formula  case  method  remark  integrated IR absorption intensity per cell, polarised along the surface normal [km/mol]
bare silicon (001) surface with a 2×1 reconstruction  band of the symmetric Si-Cl stretch of Cl bonded to Si (mixed with the skeletal bend at SiH bonded to C and two Cl; one mode per cell) at the reacting site after the step SiH2Cl2(g) → SiHCl2* + H* (at the two atoms of one dimer (bare Si and bare C)), slab model with a cell area of 2.4 nm²  r2SCAN+rVV10  not checked against measurements; this method's intensities are noisy on Si and Ge, and weak ones by twofold or more; the product may have lower forms  16